Simulation summary

compound	space group	system	method	volume per atom [Å³/atom]
cubic PtAg<sub>3</sub>	Pm-3m	uniaxially strained by -1% along [001]	MACE-MPA-0 (machine-learned potential)	17.2